Calculated properties

## INa (Fm-3m), Te_{I} defect, x_Te = 12.5%
PBEsol results
total magnetization of the cell: 1 Bohr magnetons
largest on-site spin moment: 0.391 Bohr magnetons

## ZrO2 (P42/nmc), Nb substituting for Zr, 1 in 8
PBE results
total magnetization of the cell: 1 Bohr magnetons
largest on-site spin moment: 0.737 Bohr magnetons

## YScTa2O8 (P2), neutral Li interstitial, 24-atom cell
PBEsol results
remark: doubtful
total magnetization of the cell: 0.418 Bohr magnetons
largest on-site spin moment: 0.069 Bohr magnetons

## ordered Ge0.5Si2.5N4 (I-4), N_{i} (q = 0) defect, 28 atoms per supercell
LAK results
total magnetization of the cell: 1 Bohr magnetons
largest on-site spin moment: 0.380 Bohr magnetons